compound, symmetry, system, functional, remark, result
Ti at the Σ13 (510)[001] symmetric tilt grain boundary in fcc Al, -, one solute atom per 1.22 nm², r2SCAN, only its sign was checked against measurements; may depend on the cell's size, "solute-induced change in the work of separation per solute atom in the Rice-Wang model, solute staying where cleavage leaves it (negative = embrittling) 1.17 eV; change in work of separation per unit area (solute left in its as-cleaved position) 0.15 J m-2"
the gas-phase ligand exchange TaH3Cp2 + AlCl3 → TaH2Cp2Cl + AlHCl2, -, -, transition-state theory with Eckart tunneling on ωB97M-V//ωB97X-D3(BJ), "not checked against measurements; overstated, as the saddle lies below the reactants; the pair may be trapped as a complex", log10 of the reaction efficiency k/k_coll at 100 °C in the high-pressure limit -7.7; log10 of the reaction efficiency k/k_coll at 200 °C in the high-pressure limit -6.5; log10 of the reaction efficiency k/k_coll at 300 °C in the high-pressure limit -6.4; log10 of the reaction efficiency k/k_coll at 400 °C in the high-pressure limit -6.3
a-SiO2 on a-InGaZnO4 (model 2), -, "O atom (bonded to 1 Ga at 1.97 Å, 2 Zn at 1.99 to 2.04 Å and 1 In at 2.36 Å; 2.9 Å from the defect's centre; 3.3 Å into the amorphous InGaZnO4 from the interface) at Cu on Ga's site with added H (charge -1; 3.7 Å into the amorphous InGaZnO4 from the interface) in a stack", r²SCAN ΔSCF on HSE06 geometries, atoms' shifts narrowly missed their lab check; one small model of the interface; includes a wider rearrangement of the stack; a lower structure may be missing, O 1s chemical shift relative to the same atom in the absence of the defect 0.22 eV
"Ru(0001)-p(2×2)-O (θ = 1/4, hcp sites)", -, "C atom (in CH3; bonded to 3 H, and to Ru of the surface) of reacted Hf(MeCp)2Me(OMe) (split into C13H17HfO (on O) and CH3 (on Ru)), coverage 0.57 × 10¹⁴ cm⁻²", r²SCAN ΔSCF on r²SCAN+rVV10 geometries, "its lab check passed, but had no case like this; other products may be lower", "binding energy of the C 1s photoemission line (zero at the Fermi level, calibrated using one measured line) 282.56 eV"
wurtzite AlN, P63mc, "zinc on the aluminum site (Zn_Al), q = 0, S = 1/2, approximately C_3v symmetry", PBEsol on HSE06 geometries, -, combined contribution of all aluminum atoms to the net spin magnetisation 0.02 electrons; combined contribution of all nitrogen atoms to the net spin magnetisation 0.92 electrons; combined contribution of all zinc atoms to the net spin magnetisation 0.06 electrons
Sn_3 on clean RuAl(110), -, "putative global minimum, unreacted with the surface", PBEsol, the same calculation in r2SCAN+rVV10 missed its lab check; the program warned about an electronic state, energy released per atom on forming the adsorbed cluster from free gas-phase atoms (positive if exothermic) 4.68 eV
a-InGaZnO4 (cooling rate 3 K/ps), -, "Ga atom (bonded to 5 O; to 4 O without the defect; 3.17 Å from the defect) at an O vacancy (charge +2; the missing O was bonded to 1 Ga and 2 Zn; nearest metals Zn at 2.1 Å, Ga at 2.1 Å, Zn at 2.9 Å, In at 2.9 Å and Ga at 3.1 Å)", HSE06 on r²SCAN geometries, such values missed their lab check; a learned potential made the glass; includes a lasting rearrangement of the glass, ⁷¹Ga quadrupole coupling constant (C_Q) 20.0 MHz
amorphous SiO2 surface model (OH coverage = 4.1 nm⁻²), -, "band of the bend of CH bonded to two C and Ru (mixed with the C-C stretch of CH bonded to two C and Ru; the 2nd highest in wavenumber of 4 such; 2 modes per cell) at the reacting site before the step O-H* + O-Ru(C5H5)* → (O)2Ru* + CpH (earlier: RuCp2 binds at O-H and loses Cp as CpH), 1.5 nm² supercell", rev-vdW-DF2, "not checked against measurements; one small patch, and a learned potential made the glass", IR intensity per cell with the field normal to the surface 1.5 km/mol